GaP (space group F-43m) doped with 7.7×10²⁰ cm⁻³ Se occupying 3.12% of the P sublattice, regularly spaced neutral dopants, constrained to the pristine r2SCAN cell, no SO coupling
functional: HSE06 on r2SCAN geometries
remark: not checked against measurements
conduction band edge shift ΔEc on doping (lowest split level): -0.094 eV
CB-edge spectral weight in the lowest split level: 83 %
energy of the second-lowest split conduction-band-edge level in the doped crystal relative to the undoped edge: 0.207 eV
unfolded spectral weight of the second-lowest component of the split conduction band minimum: 10 %

SiGe (space group F-43m) doped with 7.3×10²⁰ cm⁻³ S occupying 3.12% of the Ge sublattice, ordered alloy, neutral dopants in a periodic supercell, undoped r2SCAN lattice parameters, -43m site symmetry, without SOC
functional: LAK on r2SCAN geometries
remark: not checked against measurements; another form is close in energy, and other methods may prefer it; its carriers are neither clearly free nor bound; the conduction band edge is ill-defined
conduction band edge shift ΔEc on doping (lowest split level): -0.309 eV
CB-edge spectral weight in the lowest split level: 41 %
energy of the second-lowest split conduction-band-edge level in the doped crystal relative to the undoped edge: -0.019 eV
unfolded spectral weight of the second-lowest component of the split conduction band minimum: 19 %
shift of the third-lowest component of the split CBM relative to the undoped CBM: 0.202 eV
percentage spectral weight of the third-lowest split CBM level: 38 %

bismuth-doped 4H-SiC (P6_3mc) with [Bi_C] = 7.6×10²⁰ cm⁻³ (1.56% of that sublattice), charge-neutral periodic doping, hexagonal site bonded to 4 silicon atoms, cell fixed to the undoped r2SCAN lattice, dopant site symmetry 3m, no spin-orbit interaction
functional: r2SCAN
remark: not checked against measurements; another form is close in energy, and other methods may prefer it
conduction band edge shift ΔEc on doping (lowest split level): -0.429 eV
CB-edge spectral weight in the lowest split level: 21 %
energy of the second-lowest split conduction-band-edge level in the doped crystal relative to the undoped edge: -0.083 eV
unfolded spectral weight of the second-lowest component of the split conduction band minimum: 10 %
shift of the third-lowest component of the split CBM relative to the undoped CBM: 0.023 eV
percentage spectral weight of the third-lowest split CBM level: 64 %

Si3Ge (P-4m2) with Mn on 6.25% of the Ge sites (7.5×10²⁰ cm⁻³), ordered alloy, periodic array of neutral dopants, at the undoped r2SCAN lattice, no spin-orbit coupling
functional: LAK on r2SCAN geometries
remark: not checked against measurements
energy shift of the lowest minority-spin split CBM level relative to the undoped host: -0.047 eV
spectral weight of the lowest level of the split conduction band edge (minority spin): 64 %
doping-induced energy shift of the second-lowest CBM sublevel, minority spin: 0.281 eV
spectral weight of the second-lowest minority-spin level derived from the conduction-band edge: 27 %

β-Ga2O3 (space group C2/m) doped with 3.2×10²¹ cm⁻³ P (8.33% substitution on the Ga sublattice), periodically repeated neutral dopants, site with 4 O neighbors and point symmetry m, r2SCAN lattice constants of the pristine host, no SOC
functional: HSE06 on r2SCAN geometries
remark: not checked against measurements; another form is close in energy, and other methods may prefer it; the conduction band edge is ill-defined
conduction band edge shift ΔEc on doping (lowest split level): -2.424 eV
CB-edge spectral weight in the lowest split level: 18 %
energy of the second-lowest split conduction-band-edge level in the doped crystal relative to the undoped edge: 0.463 eV
unfolded spectral weight of the second-lowest component of the split conduction band minimum: 76 %

R3m InGaZnO4 with Tl substituted for 6.25% of the Zn atoms (7.7×10²⁰ cm⁻³), Ga and Zn on separate crystal planes, periodically arranged neutral dopants, cell fixed to the undoped r2SCAN one, spin-orbit interaction omitted
functional: LAK on r2SCAN geometries
remark: not checked against measurements
conduction band edge shift ΔEc on doping (lowest split level): -0.189 eV
CB-edge spectral weight in the lowest split level: 92 %
energy of the second-lowest split conduction-band-edge level in the doped crystal relative to the undoped edge: 1.355 eV
unfolded spectral weight of the second-lowest component of the split conduction band minimum: 8 %

bulk ZnO (P63mc) in which arsenic occupies 2.78% of the zinc positions (impurity density 1.2×10²¹ cm⁻³), periodic array of neutral dopants, undoped r2SCAN lattice, site symmetry m, no SOC
functional: HSE06 on r2SCAN geometries
remark: not checked against measurements; another form is close in energy, and other methods may prefer it
conduction band edge shift ΔEc on doping (lowest split level): -2.133 eV
CB-edge spectral weight in the lowest split level: 12 %
energy of the second-lowest split conduction-band-edge level in the doped crystal relative to the undoped edge: 0.115 eV
unfolded spectral weight of the second-lowest component of the split conduction band minimum: 84 %

bulk AlN (P63mc) in which tin occupies 2.78% of the aluminum positions (impurity density 1.3×10²¹ cm⁻³), regularly spaced neutral dopants, constrained to the pristine r2SCAN cell, no SO coupling
functional: HSE06 on r2SCAN geometries
remark: not checked against measurements; the conduction band edge is ill-defined
energy shift of the lowest minority-spin split CBM level relative to the undoped host: -0.617 eV
spectral weight of the lowest level of the split conduction band edge (minority spin): 60 %
doping-induced energy shift of the second-lowest CBM sublevel, minority spin: 0.516 eV
spectral weight of the second-lowest minority-spin level derived from the conduction-band edge: 39 %

Si-substituted AlSb (F-43m, Al-site dopant fraction 6.25%, dopant concentration 1.1×10²¹ cm⁻³), periodically arranged neutral impurities, cell dimensions from r2SCAN+rVV10 for the undoped crystal, no spin-orbit interaction
functional: LAK on r2SCAN geometries
remark: not checked against measurements; its carriers are neither clearly free nor bound; the conduction band edge is ill-defined
doping-induced shift of the lowest sublevel of the split conduction band edge (majority spin): -0.278 eV
spectral weight of the lowest level arising from conduction-band-edge splitting in the majority-spin channel: 40 %
doping-induced shift of the second-lowest sublevel of the split conduction band edge (majority spin): 0.041 eV
majority-spin spectral weight of the second-lowest level of the split bottom of the conduction band: 57 %

Mg-doped Ge (Fd-3m, 3.12 at.% substitutional Mg, 1.4×10²¹ cm⁻³), regularly spaced neutral dopants, constrained to the pristine r2SCAN cell, no SO coupling, CBM assigned to the L point
functional: r2SCAN
remark: not checked against measurements
conduction band edge shift ΔEc on doping (lowest split level): 0.079 eV
CB-edge spectral weight in the lowest split level: 71 %
energy of the second-lowest split conduction-band-edge level in the doped crystal relative to the undoped edge: 0.534 eV
unfolded spectral weight of the second-lowest component of the split conduction band minimum: 12 %

R3m InGaZnO4 with Pb substituted for 6.25% of the Zn atoms (7.7×10²⁰ cm⁻³), periodically doped crystal, Ga and Zn segregated by layer, neutral dopants in a Cs configuration, cell held at the pristine r2SCAN size and shape, no spin-orbit interaction
functional: LAK on r2SCAN geometries
remark: not checked against measurements; the conduction band edge is ill-defined
conduction band edge shift ΔEc on doping (lowest split level): -0.939 eV
CB-edge spectral weight in the lowest split level: 32 %
energy of the second-lowest split conduction-band-edge level in the doped crystal relative to the undoped edge: 0.347 eV
unfolded spectral weight of the second-lowest component of the split conduction band minimum: 67 %

C-substituted GaSb (F-43m, Ga-site dopant fraction 6.25%, dopant concentration 1.1×10²¹ cm⁻³), periodically arranged neutral impurities, cell dimensions from r2SCAN+rVV10 for the undoped crystal, no spin-orbit interaction
functional: TASK on r2SCAN geometries
remark: not checked against measurements; its carriers are neither clearly free nor bound; the conduction band edge is ill-defined
conduction band edge shift ΔEc on doping (lowest split level): -1.021 eV
CB-edge spectral weight in the lowest split level: 53 %
energy of the second-lowest split conduction-band-edge level in the doped crystal relative to the undoped edge: 0.671 eV
unfolded spectral weight of the second-lowest component of the split conduction band minimum: 33 %
shift of the third-lowest component of the split CBM relative to the undoped CBM: 1.016 eV
percentage spectral weight of the third-lowest split CBM level: 10 %

AlSb (F-43m) with Se on 6.25% of the Sb sites (1.1×10²¹ cm⁻³), periodic array of neutral dopants, at the undoped r2SCAN+rVV10 lattice, no spin-orbit coupling
functional: HSE06 on r2SCAN geometries
remark: not checked against measurements; its carriers are neither clearly free nor bound; the conduction band edge is ill-defined
conduction band edge shift ΔEc on doping (lowest split level): -0.177 eV
CB-edge spectral weight in the lowest split level: 58 %
energy of the second-lowest split conduction-band-edge level in the doped crystal relative to the undoped edge: 0.086 eV
unfolded spectral weight of the second-lowest component of the split conduction band minimum: 38 %

InAlP2 (P-4m2) with C on 6.25% of the P sites (1.4×10²¹ cm⁻³), ordered alloy, periodic array of neutral dopants, at the undoped r2SCAN lattice, no spin-orbit coupling
functional: LAK on r2SCAN geometries
remark: not checked against measurements
conduction band edge shift ΔEc on doping (lowest split level): 0.033 eV
CB-edge spectral weight in the lowest split level: 82 %
energy of the second-lowest split conduction-band-edge level in the doped crystal relative to the undoped edge: 0.487 eV
unfolded spectral weight of the second-lowest component of the split conduction band minimum: 11 %

2H-MoS2 (P63/mmc) with Sb on 2.08% of the S sites (7.7×10²⁰ cm⁻³), bulk layered crystal, periodic array of neutral dopants, at the undoped r2SCAN+rVV10 lattice, no spin-orbit coupling
functional: LAK on r2SCAN+rVV10 geometries
remark: not checked against measurements
conduction band edge shift ΔEc on doping (lowest split level): -0.007 eV
CB-edge spectral weight in the lowest split level: 86 %
energy of the second-lowest split conduction-band-edge level in the doped crystal relative to the undoped edge: 0.112 eV
unfolded spectral weight of the second-lowest component of the split conduction band minimum: 9 %

CdTe (space group F-43m) doped with 9.0×10²⁰ cm⁻³ In occupying 6.25% of the Cd sublattice, periodically arranged neutral impurities, cell dimensions from r2SCAN+rVV10 for the undoped crystal, no spin-orbit interaction
functional: LAK on r2SCAN geometries
remark: not checked against measurements; its carriers are neither clearly free nor bound; the conduction band edge is ill-defined
doping-induced shift of the lowest sublevel of the split conduction band edge (majority spin): -0.330 eV
spectral weight of the lowest level arising from conduction-band-edge splitting in the majority-spin channel: 79 %
doping-induced shift of the second-lowest sublevel of the split conduction band edge (majority spin): 0.673 eV
majority-spin spectral weight of the second-lowest level of the split bottom of the conduction band: 20 %